Relaxed structures from a DFT study of these cases:
- a regular Ge-Ge bond with added H near the interface of GeO2 on Ge(001)
- a regular Ge-Ge bond near the interface of GeO2 on Ge(001)

They can include metastable forms and reference structures, such as a clean host or a free molecule. Learned potentials proposed many of the starting structures, and made any amorphous part.

A periodic cell (Ge124H7O63, net moment 1 μB), relaxed in HSE06:
194
Lattice="11.3532 0 0 0 11.3532 0 0.4811 -0.3806 28.5721" pbc="T T T"
O 8.169 2.068 0.007
O 5.012 4.87 0.109
H 4.371 9.31 0.057
O 5.835 0.565 0.523
O 3.168 2.833 0.829
O 8.595 8.242 0.782
H 11.187 5.455 1.033
Ge 7.213 1.362 1.315
Ge 2.053 7.444 1.271
Ge 9.786 9.481 1.278
Ge 1.989 1.657 1.46
Ge 4.288 4.04 1.494
Ge 10.213 4.391 1.539
Ge 3.881 9.184 1.484
Ge 7.467 7.126 1.639
Ge 0.209 8.402 2.632
Ge 8.621 11.187 2.63
Ge 2.955 5.642 2.732
Ge 3.07 11.186 2.715
Ge 0.192 2.759 2.752
Ge 5.915 2.788 2.813
Ge 5.75 8.36 2.848
Ge 8.75 5.611 3.018
Ge 10.082 1.262 4.07
Ge 1.533 9.875 4.131
Ge 4.505 1.261 4.154
Ge 1.567 4.204 4.18
Ge 10.232 7.059 4.249
Ge 7.206 9.862 4.155
Ge 7.269 4.167 4.293
Ge 4.408 6.908 4.259
Ge 3.033 2.728 5.515
Ge 8.718 2.687 5.577
Ge 2.97 8.42 5.558
Ge 8.691 8.461 5.551
Ge 0.122 11.251 5.567
Ge 5.872 11.257 5.642
Ge 5.822 5.54 5.688
Ge 0.212 5.588 5.663
Ge 1.581 1.328 6.937
Ge 7.299 1.31 7.04
Ge 4.405 4.099 7.045
Ge 10.112 4.138 7.002
Ge 7.282 7.022 6.978
Ge 4.412 9.82 6.988
Ge 10.078 9.846 7.025
Ge 1.617 7.005 7.052
Ge 2.988 -0.094 8.366
Ge 0.19 2.723 8.4
Ge 5.854 2.709 8.44
Ge 8.675 5.579 8.379
Ge 0.15 8.406 8.425
Ge 5.852 8.413 8.404
Ge 8.689 -0.103 8.47
Ge 3.017 5.56 8.453
Ge 4.403 1.291 9.821
Ge 10.137 1.319 9.847
Ge 7.271 4.175 9.809
Ge 4.46 6.985 9.839
Ge 10.071 6.975 9.833
Ge 1.595 9.834 9.797
Ge 1.583 4.129 9.85
Ge 7.248 9.821 9.859
Ge 0.197 -0.132 11.236
Ge 5.793 -0.125 11.247
Ge 8.711 2.782 11.207
Ge 11.484 5.54 11.23
Ge 3.026 8.43 11.21
Ge 3.018 2.714 11.264
Ge 5.856 5.553 11.256
Ge 8.665 8.394 11.274
Ge 7.234 1.375 12.538
Ge 1.58 6.988 12.553
Ge 1.618 1.255 12.669
Ge 4.432 4.149 12.686
Ge 10.097 4.144 12.714
Ge 7.234 6.968 12.698
Ge 4.395 9.821 12.716
Ge 10.132 9.815 12.656
Ge 8.652 -0.031 13.897
Ge 2.946 5.597 14.001
Ge 11.581 8.36 14.045
Ge 5.875 2.711 14.072
Ge 11.551 2.658 14.055
Ge 8.677 5.594 14.127
Ge 5.781 8.366 14.118
Ge 2.998 -0.122 14.187
Ge 7.319 9.859 15.295
Ge 10.102 1.22 15.427
Ge 1.61 4.118 15.412
Ge 4.527 1.26 15.548
Ge 7.258 4.144 15.525
Ge 4.223 7.014 15.54
Ge 10.182 6.97 15.51
Ge 1.544 9.778 15.596
Ge 9.192 8.955 16.547
Ge 6.006 -0.204 16.847
Ge 8.965 2.9 16.788
Ge 3.322 3.009 16.786
Ge 11.361 5.277 16.828
Ge 5.578 5.426 16.763
Ge 10.974 10.723 16.767
Ge 2.908 8.438 17.188
O 10.098 4.135 17.304
O 4.447 4.229 17.44
H 6.878 0.665 17.756
O 6.307 6.456 18.005
H 0.649 5.681 18.135
O 8.394 8.769 18.127
O 2.526 2.325 18.206
Ge 4.661 9.743 18.313
O 8.538 2.19 18.382
O 1.987 7.583 18.511
H 9.748 0.926 19.238
O 3.872 11.035 19.215
O 10.586 7.396 19.363
O 10.647 0.665 19.481
O 6.682 3.954 19.464
O 5.504 8.751 19.518
Ge 6.231 7.172 19.591
Ge 9.074 8.25 19.639
Ge 8.171 3.099 19.836
Ge 0.841 8.01 19.764
O 0.76 9.751 19.773
Ge 2.474 2.827 19.867
O 1.002 3.723 20.083
O 3.763 3.93 20.211
O 9.512 4.109 20.287
O 7.827 7.252 20.312
Ge 10.811 10.645 20.542
Ge 5.377 4.399 20.573
O 9.378 9.645 20.634
O 5.332 6.13 20.67
Ge 3.818 0.214 20.861
O 2.544 1.414 20.898
O 7.874 1.933 21.094
Ge 10.991 3.781 21.16
O 5.359 0.913 21.263
O 1.216 7.43 21.368
O 3.519 10.178 21.853
O 10.808 2.326 22.047
Ge 6.421 2.021 22.07
O 5.856 3.674 22.085
O 11.249 10.935 22.179
O 11.166 5.082 22.271
O 5.701 8.346 22.532
Ge 0.481 6.603 22.727
Ge 11.328 1.055 23.09
Ge 4.473 9.474 23.122
O 10.454 7.411 23.482
O 1.602 1.109 23.692
O 6.824 1.655 23.698
O 7.724 6.38 23.691
O 3.584 3.011 23.798
Ge 6.154 7.16 23.759
O 1.767 6.291 23.866
O 4.718 6.138 23.988
O 5.13 10.806 24.026
O 3.314 8.634 24.115
H 4.066 3.754 24.172
O 10.205 1.068 24.4
Ge 3.235 6.951 24.546
O 8.059 10.571 24.503
Ge 6.602 0.173 24.57
Ge 9.267 6.682 24.564
Ge 2.261 2.354 24.705
O 0.988 3.534 24.881
O 6.12 8.26 25.124
O 10.043 5.236 25.16
Ge 9.472 -0.164 25.39
O 10.562 9.831 25.518
O 8.787 7.66 25.948
Ge 11.262 4.304 25.997
O 6.415 0.678 26.233
O 2.87 1.627 26.168
O 3.135 6.696 26.272
O 1.742 10.255 26.445
Ge 7.156 8.019 26.49
H 9.11 0.434 26.724
O 10.425 3.024 26.845
O 0.55 7.752 26.871
Ge 11.599 9.457 26.851
Ge 2.706 0.177 27.104
O 0.9 5.12 27.197
O 6.46 6.618 27.242
Ge 1.789 6.628 27.412
O 6.971 9.479 27.43
O 4.24 10.757 27.428
Ge 5.972 10.938 27.504
O 8.125 4.343 27.675
Ge 9.384 3.254 28.237
Ge 6.964 5.427 28.423
O 10.853 9.894 28.378
O 1.827 0.59 28.551

A periodic cell (Ge124H7O63, charge -1), relaxed in HSE06:
194
Lattice="11.3532 0 0 0 11.3532 0 0.4811 -0.3806 28.5721" pbc="T T T"
O 8.165 2.078 0.014
O 5.013 4.858 0.114
H 4.371 9.3 0.059
O 5.845 0.553 0.515
O 3.161 2.831 0.833
O 8.591 8.242 0.782
H 11.181 5.464 1.05
Ge 7.211 1.36 1.317
Ge 2.057 7.439 1.271
Ge 9.789 9.474 1.286
Ge 1.979 1.657 1.464
Ge 4.284 4.034 1.501
Ge 10.207 4.396 1.547
Ge 3.878 9.183 1.485
Ge 7.463 7.128 1.643
Ge 0.207 8.392 2.632
Ge 8.619 11.186 2.628
Ge 2.952 5.639 2.734
Ge 3.06 11.184 2.714
Ge 0.183 2.76 2.755
Ge 5.908 2.781 2.816
Ge 5.745 8.361 2.85
Ge 8.741 5.611 3.023
Ge 10.073 1.263 4.069
Ge 1.524 9.872 4.129
Ge 4.493 1.259 4.156
Ge 1.559 4.205 4.182
Ge 7.2 9.865 4.154
Ge 7.258 4.166 4.293
Ge 4.402 6.909 4.26
Ge 10.224 7.058 4.252
Ge 3.022 2.728 5.517
Ge 8.683 8.465 5.549
Ge 8.708 2.689 5.575
Ge 2.961 8.421 5.556
Ge 0.11 11.25 5.563
Ge 5.863 11.258 5.642
Ge 5.812 5.54 5.688
Ge 0.203 5.589 5.665
Ge 1.566 1.328 6.933
Ge 7.288 1.315 7.037
Ge 4.393 4.103 7.044
Ge 10.1 4.14 7
Ge 7.272 7.027 6.974
Ge 4.4 9.822 6.986
Ge 10.066 9.851 7.024
Ge 1.606 7.01 7.051
Ge 2.972 -0.092 8.361
Ge 0.175 2.724 8.397
Ge 5.842 2.713 8.438
Ge 8.665 5.585 8.374
Ge 5.839 8.415 8.4
Ge 11.491 8.412 8.423
Ge 8.674 -0.097 8.468
Ge 3.003 5.564 8.451
Ge 4.383 1.297 9.811
Ge 10.12 1.326 9.848
Ge 1.566 4.133 9.843
Ge 7.257 4.185 9.802
Ge 4.445 6.991 9.836
Ge 10.059 6.981 9.829
Ge 1.581 9.84 9.798
Ge 7.228 9.829 9.854
Ge 5.764 -0.122 11.239
Ge 11.535 -0.124 11.236
Ge 8.692 2.795 11.202
Ge 11.472 5.545 11.225
Ge 3.011 8.433 11.211
Ge 3.001 2.72 11.253
Ge 5.84 5.56 11.252
Ge 8.65 8.404 11.261
Ge 7.201 1.385 12.516
Ge 1.567 6.989 12.555
Ge 10.114 9.818 12.647
Ge 1.608 1.269 12.665
Ge 4.412 4.154 12.678
Ge 10.084 4.157 12.71
Ge 7.217 6.984 12.685
Ge 4.37 9.83 12.723
Ge 8.633 -0.005 13.859
Ge 11.527 2.659 14.047
Ge 2.939 5.603 14.007
Ge 11.572 8.366 14.033
Ge 5.846 2.713 14.061
Ge 8.664 5.62 14.111
Ge 5.771 8.381 14.117
Ge 2.954 -0.129 14.197
Ge 7.332 9.872 15.268
Ge 10.114 1.166 15.394
Ge 1.586 4.127 15.411
Ge 4.498 1.258 15.546
Ge 7.242 4.157 15.487
Ge 10.141 7.02 15.506
Ge 4.204 7.04 15.552
Ge 1.413 9.846 15.602
Ge 9.257 9.079 16.528
Ge 8.966 2.888 16.694
Ge 6.006 -0.205 16.821
Ge 3.299 3.015 16.796
Ge 11.323 5.308 16.801
Ge 5.574 5.434 16.751
Ge 10.997 10.851 17.002
Ge 2.847 8.506 17.146
O 10.087 4.126 17.252
O 4.439 4.235 17.422
H 6.864 0.668 17.737
O 6.366 6.378 18.023
H 0.593 5.715 18.121
O 8.366 8.793 18.065
O 2.508 2.356 18.238
O 8.522 2.14 18.251
Ge 4.653 9.729 18.269
O 1.962 7.691 18.527
H 10.775 0.876 18.959
O 3.883 11.015 19.208
O 10.588 7.534 19.364
O 6.743 3.842 19.453
O 5.446 8.69 19.473
Ge 6.269 7.16 19.576
Ge 9.065 8.38 19.593
Ge 8.24 2.948 19.763
Ge 0.839 8.118 19.795
O 10.736 0.98 19.923
Ge 2.529 2.824 19.912
O 0.794 9.857 19.943
O 1.072 3.705 20.231
O 3.837 3.921 20.201
O 9.566 3.968 20.235
O 7.849 7.364 20.305
Ge 5.47 4.347 20.556
O 9.353 9.803 20.554
O 5.459 6.078 20.694
Ge 10.817 10.753 20.658
Ge 3.853 0.173 20.856
O 2.623 1.41 20.937
O 7.923 1.823 21.058
Ge 10.991 3.743 21.209
O 5.415 0.802 21.286
O 1.221 7.473 21.378
O 3.515 10.151 21.859
Ge 6.481 1.948 22.033
O 5.903 3.594 22.072
O 11.039 5.183 22.167
O 11.084 10.959 22.349
O 10.801 2.481 22.355
O 5.696 8.323 22.525
Ge 0.461 6.618 22.699
Ge 4.466 9.444 23.124
Ge 11.263 1.079 23.239
O 10.468 7.435 23.518
O 6.871 1.593 23.673
O 7.729 6.36 23.683
Ge 6.149 7.123 23.736
O 1.562 1.075 23.787
O 3.583 2.967 23.776
O 1.757 6.249 23.821
O 4.712 6.098 23.959
H 4.062 3.733 24.104
O 3.307 8.593 24.111
O 5.123 10.76 24.056
Ge 3.221 6.903 24.514
O 8.051 10.519 24.546
Ge 6.603 0.138 24.566
O 10.176 1.081 24.583
Ge 9.27 6.673 24.557
Ge 2.274 2.346 24.724
O 1.036 3.56 24.922
O 6.099 8.212 25.113
O 10.052 5.229 25.156
Ge 9.437 -0.219 25.474
O 10.558 9.798 25.546
Ge 11.267 4.306 26.008
O 8.77 7.632 25.952
O 6.403 0.67 26.224
O 2.91 1.641 26.19
O 3.127 6.633 26.241
O 1.746 10.271 26.441
Ge 7.137 7.997 26.477
H 9.051 0.3 26.833
O 10.429 3.028 26.858
O 0.584 7.752 26.875
Ge 11.62 9.451 26.862
Ge 2.712 0.187 27.11
O 0.875 5.125 27.23
O 6.438 6.613 27.257
Ge 1.807 6.611 27.411
O 6.952 9.462 27.411
O 4.235 10.755 27.451
Ge 5.969 10.931 27.497
O 8.124 4.349 27.675
Ge 9.383 3.262 28.242
Ge 6.959 5.423 28.43
O 10.88 9.884 28.394
O 1.819 0.596 28.551
